crystal & case & theory & remark & reaction entropy ΔS$_{r}$ (298 K, 1 bar) [J/(mol K)] & zero-point energy correction to the reaction enthalpy [kJ/mol] \\
\hline
gas-phase reaction Nb((CH$_{3}$)$_{3}$CN)(N(CH$_{3}$)$_{2}$)3 + CH$_{3}$OH → Nb((CH$_{3}$)$_{3}$CNH)(N(CH$_{3}$)$_{2}$)3(CH$_{3}$O) & - & ωB97X-D3(BJ) & - & -163.9 & 6.6 \\
the gas-phase abstraction GaF3 + SiCl3 → GaF2 + SiCl3F & - & ωB97X-D3(BJ) & - & -1.8 & 2.0 \\
the gas-phase ligand exchange Hf(N(CH3)2)3Cp + Si2H6 → HfH(N(CH3)2)2Cp + CH3N(CH3)SiH2SiH3 & - & ωB97X-D3(BJ) & - & 24.6 & 1.3 \\
gas-phase abstraction Ru(EtCp)2 + F → Ru(cyclo[C(CH2CH2)CHCHCHCH])(EtCp) + HF & - & ωB97X-D3(BJ) & - & 26.1 & -15.2 \\
gas-phase reaction between ScCl$_{3}$ and GeH$_{3}$ yielding ScCl$_{2}$ and GeH$_{3}$Cl by abstraction & - & ωB97X-D3(BJ) & - & -8.0 & 7.5 \\
protonolysis reaction RuOF$_{4}$(g) + HI(g) → RuOF$_{3}$I(g) + HF(g) & - & ωB97X-D3(BJ) & - & 8.8 & 5.3 \\
gas-phase protolysis Pt(MeCp)(CH3)2F + HF → Pt(MeCp)(CH3)F2 + CH4 & - & ωB97X-D3(BJ) & - & -1.1 & 1.3 \\
homogeneous gas-phase protolytic reaction between IrH(PF3)4 and HCl producing IrCl(PF3)4 and H2 & - & ωB97X-D3(BJ) & - & -40.9 & -8.0 \\
the gas-phase protolysis WF6 + CH3SH → W(CH3S)F5 + HF & - & ωB97X-D3(BJ) & - & 0.3 & -0.3 \\
protonolysis reaction TaHBr$_{4}$(g) + H$_{2}$(g) → TaH$_{2}$Br$_{3}$(g) + HBr(g) & - & ωB97X-D3(BJ) & - & 30.9 & 6.7 \\
the gas-phase protolysis Sn(CH3)4 + HI → Sn(CH3)3I + CH4 & - & ωB97X-D3(BJ) & - & 0.5 & 11.7 \\
gas-phase abstraction W((CH3)3CN)2(N(CH3)2)2 + CH3 → W((CH3)3CN)2(CH3NCH2)(N(CH3)2) + CH4 & - & ωB97X-D3(BJ) & - & 9.8 & 1.5 \\
gas-phase ligand-exchange reaction RuH$_{2}$(O)F$_{2}$ + AlH$_{3}$ → RuH$_{3}$(O)F + AlH$_{2}$F & - & ωB97X-D3(BJ) & a species has a lower, rearranged form & 13.7 & 5.5 \\
gas-phase reaction Mo(MeCp)(CO)2(NO) + Si(NH2)4 → Mo(NHSi(NH2)3)(CO)2(NO) + MeCpH & second reactant: a molecular model of an amino group; surface modeled: silicon nitride; MeCpH: 1-methylcyclopentadiene & ωB97X-D3(BJ) & the new group bends back onto the metal, which a surface may not allow & 17.1 & -1.5 \\
gas-phase protolysis SiH(N(CH3)2)3 + CH3SH → SiH(N(CH3)2)2(SCH3) + HN(CH3)2 & - & ωB97X-D3(BJ) & - & 13.7 & 9.0 \\